First-principles data

| Crystal | Space group | System | experiment | Theory | Calculated min. direct gap [eV] |
|---|---|---|---|---|---|
| TlCl (thallium monochloride) | #225 | (001) slab, 12.7 Å film | bulk TlCl (CsCl structure, Pm-3m): smallest direct gap = 3.41 eV (4.2 K, X6+ to X6-) | r²SCAN | 3.441 |
| Mg2ZnO3 | #40 | (010) slab, 11.9 Å film | - | PBEsol | 2.157 |